Calculated properties

gaseous GaMe2(NiPr2), name: (diisopropylamido)dimethylgallium; G0W0@ωB97X-D3(BJ)//ωB97X-D3(BJ) (remark: not checked against measurements); binding energy of occupied level 14 counted down from the HOMO, degenerate levels counted once: 19.6 eV; binding energy of occupied level 15 counted down from the HOMO, degenerate levels counted once: 21.8 eV; binding energy of occupied level 16 counted down from the HOMO, degenerate levels counted once: 22.0 eV; binding energy of occupied level 17 counted down from the HOMO, degenerate levels counted once: 22.3 eV; binding energy of occupied level 18 counted down from the HOMO, degenerate levels counted once: 22.8 eV; binding energy of occupied level 19 counted down from the HOMO, degenerate levels counted once: 24.8 eV